DFT results

compound & space group & case & theory & remark & result \\
\hline
bare Mo(110) & - & O atom (bonded to C and Si, and to 2 Mo of the surface) of intact adsorbed Si(OEt)4, coverage 0.89 per nm² & RPBE ΔSCF on r2SCAN+rVV10 geometries & not checked against measurements; partly dissociated, with a bond stretched by over 18% & core-level O 1s binding-energy shift (relative to O bonded to C and Si in gaseous Si(OEt)4, after adding the adsorbate-free surface's work function) -1.01 eV \\
(010)-oriented monoclinic HfO$_2$ between two (001)-oriented TiN electrodes & - & O atom (bonded to 3 Hf at 2.06 to 2.16 Å; 4.4 Å into the monoclinic HfO2(010) from the electrode's outer plane) in a stack & r2SCAN ΔSCF & atoms' shifts narrowly missed their lab check; one small model of the interface; the stack has a lower, rebuilt form; the shift's zero is unsure by a few tenths of an eV & ΔE$_B$(O 1s) relative to the m-HfO$_2$(010) average taken 3–5.5 Å from the metal electrode 0.12 eV \\
SiO2 on 4H-SiC(11-20) & - & O atom (bonded to 2 Si at 1.62 to 1.64 Å with an angle of 132°; 4.3 Å from the defect's centre; 5.4 Å into the amorphous SiO2 from the interface) at an O vacancy (charge +2; 4.0 Å into the amorphous SiO2 from the interface) in a stack & HSE06 ΔSCF & atoms' shifts narrowly missed their lab check; one small model of the interface; not converged with the cell's size & oxygen 1s binding energy minus its average over the interior of the amorphous SiO$_2$ lacking the defect 1.03 eV \\
amorphous In-Ga-Zn-O (In:Ga:Zn = 2:1:3) & - & O atom (neighbours Ga at 1.89 Å (which has 5 O), Zn at 1.96 Å (4 O), Zn at 2.02 Å (4 O)), defect-free quenched configuration #1 & r2SCAN ΔSCF & not checked against measurements; a learned potential made the glass & O 1s core-level shift (CLS) from the mean O binding energy in the pristine film 0.16 eV \\
InGaZnO$_4$ quenched into the amorphous state at 3 K ps⁻¹ & - & O atom (neighbours Ga at 1.90 Å (which has 4 O), Zn at 1.99 Å (4 O), Zn at 2.19 Å (5 O), In at 2.25 Å (6 O)), defect-free quenched configuration #2 & HSE06 ΔSCF on r2SCAN geometries & not checked against measurements; a learned potential made the glass & O 1s core-level shift (CLS) from the mean O binding energy in the pristine film 0.45 eV \\
α-SnO & P4/nmm & vacancy of Sn next to interstitial H, charge -1, atom: O with 1 H at 0.97 Å and 3 Sn at 2.29 to 2.34 Å, 1.0 Å from the defect & HSE06 ΔSCF on r2SCAN geometries & such values missed their lab check & ΔE$_B$(O 1s) relative to the perfect crystal 1.34 eV \\
amorphous In-Ga-Zn-O (In:Ga:Zn = 1:3:2) & - & O atom (neighbours Ga at 1.83 Å (which has 4 O), Ga at 1.84 Å (4 O), Zn at 2.08 Å (5 O); 2.86 Å from the defect) at an O vacancy holding one H (charge -1; as H on metal; the missing O was bonded to 1 In and 2 Ga; nearest metals Ga at 1.8 Å, Ga at 2.0 Å, Ga at 2.8 Å, In at 3.0 Å and Zn at 3.3 Å) & r2SCAN ΔSCF & not checked against measurements; a learned potential made the glass; metals trap two of the electrons, and in HSE06 such forms are almost never as stable as charge +1; includes a lasting rearrangement of the glass; without the cell's charged background, about 0.2 eV higher per unit of positive charge & O 1s core-level shift (CLS) from the mean O binding energy in the pristine film -0.49 eV \\
amorphous In-Ga-Zn-O (In:Ga:Zn = 3:1:2) & - & O atom (neighbours Ga at 1.88 Å (which has 4 O), Zn at 1.94 Å (4 O), In at 2.13 Å (5 O), In at 2.39 Å (6 O)), defect-free quenched configuration #5 & r2SCAN ΔSCF & not checked against measurements; a learned potential made the glass & O 1s core-level shift (CLS) from the mean O binding energy in the pristine film 0.18 eV \\
film of HfO$_2$ on SiO$_2$-covered Si(001) & - & O atom (bonded to 2 Si at 1.61 to 1.64 Å with an angle of 147°; 2.6 Å into the amorphous SiO2 from the Si/SiO2 interface at the channel's lower face) in a stack & PBEsol ΔSCF on HSE06 geometries & atoms' shifts narrowly missed their lab check; one small model of the interface & O 1s BE shift (vs. mean line inside the a-SiO$_2$ on top of the channel) -0.02 eV; O 1s core-level shift in the initial-state approximation, relative to the average for atoms inside the amorphous SiO$_2$ covering the top face of the channel 0.03 eV; final-state (FS) part of the oxygen 1s photoemission shift, measured from the average line inside the amorphous SiO$_2$ atop the channel -0.05 eV \\
amorphous In-Ga-Zn oxide (In:Ga:Zn = 4:1:1) & - & O atom (of a hydroxyl; neighbours Zn at 1.99 Å (which has 5 O), Ga at 2.07 Å (5 O), In at 2.24 Å (6 O); H at 1.025 Å; 1.03 Å from the defect) at interstitial H (charge +1; as a hydroxyl; nearest metals Zn at 2.3 Å, In at 2.6 Å, Ga at 2.7 Å, In at 2.7 Å and In at 2.9 Å) & LAK ΔSCF on r2SCAN geometries & a learned potential made the glass; includes a lasting rearrangement of the glass; without the cell's charged background, about 0.2 eV higher per unit of positive charge & O 1s core-level shift (CLS) from the mean O binding energy in the pristine film 0.99 eV \\
SiO$_2$-on-silicon system with (001) substrate orientation & - & O atom (bonded to 2 Si at 1.63 Å with an angle of 130°; 3.1 Å from the defect's centre; 2.9 Å into the amorphous SiO2 from the interface) at a Si dangling bond (backed by three Si, a model of the Pb1 centre) with added NH2 (charge 0; 0.6 Å into the amorphous SiO2 from the interface) in a stack & PBEsol ΔSCF on HSE06 geometries & atoms' shifts narrowly missed their lab check; one small model of the interface & oxygen 1s binding energy minus its average over the interior of the amorphous SiO$_2$ lacking the defect -0.10 eV; O 1s core-level shift in the initial-state approximation, relative to the average for atoms inside the amorphous SiO$_2$ in the absence of the defect 0.17 eV; final-state relaxation component of the oxygen 1s photoemission shift from the average line inside the amorphous SiO$_2$ before the defect is introduced -0.27 eV \\
beta-Ga$_2$O$_3$ & - & pair made of a native gallium interstitial and magnesium incorporated on the gallium sublattice, charge +2, on the Ga site with 4 O at 1.84 to 1.87 Å and the Ga site with 6 O at 1.94 to 2.07 Å, atom: O with 3 Ga at 1.88 to 2.03 Å and 1 Mg at 1.98 Å, 2.0 Å from the defect & HSE06 ΔSCF on r2SCAN geometries & such values missed their lab check & O 1s BE shift referenced to the same crystallographic site in the pristine host 0.75 eV; O 1s binding energy minus its site-averaged value in the defect-free lattice 0.85 eV \\